Calculated properties

crystal	system	functional	remark	result
gas-phase negative ion formation via e⁻ + TaCl(NH2) → Ta(NH2)⁻ + Cl	-	PBE0-D3(BJ)//ωB97X-D3(BJ)	not checked against measurements; a ground state's spin is unsure	thermodynamic energy threshold E_thr at 0 K 4.72 eV
a-InGaZnO (In:Ga:Zn = 2:1:1)	O atom (bonded to 2 In, 1 Ga and 1 Zn; 3.40 Å from the defect) at interstitial H (charge +1; as a hydroxyl; nearest metals In at 2.6 Å, In at 2.7 Å, In at 2.7 Å, Zn at 2.8 Å and Ga at 3.2 Å)	HSE06 on r2SCAN geometries	such values missed their lab check; a learned potential made the glass	¹⁷O C_Q 2.39 MHz
shorted KNbO3-based FeCAP (P4mm phase, (001) orientation) with Rh(001) electrodes	17 cation planes thick, ending in KO, fcc Rh strained to fit the film, abrupt single-domain model	RPBE on r2SCAN+rVV10 geometries	the same calculation in HSE06 missed its lab check; a band edge is near the Fermi level in r2SCAN+rVV10, so carriers may spill into the film	electron SBH at the interface on the tail side of the polarization vector 0.65 eV; φBn at the interface where P points from the film into the electrode 0.07 eV; EF − EV at the interface that the polarisation points away from 0.99 eV; φBp at the interface where P points from the film into the electrode 1.57 eV
aqueous oxidation of the Ge-Ge bond of Ge(SiH3)2(OH)-GeH3 (a cluster model of SiGe) by HO2⁻	extra explicit H2O: 3, etchant: 1 mol/L, path: alternative to lowest found, mechanism: multistep oxidation	LC-ωPBE-D3(BJ)/SMD//B3LYP-D4	this method missed its lab check; ωB97M-V's barriers for Ge and SiGe are far above those from measured etch rates	ΔG‡(25 °C, largest rise from reactants or any earlier minimum) 111.8 kJ mol⁻¹